Calculated properties

According to optB88-vdW, Ba$_{3}$ZnAs$_{2}$O [P4/mmm, no. 123] has a hole mass (harmonic mean over directions) of 0.285 m_e. At the vdW-DF-C09 level, RbKSe$_{5}$ [Cm, no. 8] shows a hole mass (harmonic mean over directions) of 0.408 m_e. According to DFT (PBEsol), Fe$_{5}$RuPd$_{4}$ [Cmmm, no. 65] has a volume of 13 Å³ per atom. According to DFT (r2SCAN), CoPd$_{4}$Zn [P4/mmm, no. 123] (remark: doubtful: the cell isn't fully relaxed) has a net moment of 0.5 μB per atom. At the DFT (r2SCAN) level, YZn4In [Cmmm] shows a calculated band gap of 0.0 eV. At the vdW-DF2 level, KAg2PCl6 [R3] shows a calculated smallest direct gap of 2.341 eV. According to hybrid DFT (HSE06), Sc$_{2}$ZrPd [P4/mmm, no. 123] has a density of states within about 0.2 eV of the Fermi level of 0.705 states/eV per atom and a mean Fermi velocity of 4.278 10⁵ m/s. According to DFT (r2SCAN), FeRhNi2 [P4/mmm] has a calculated band gap of 0.0 eV.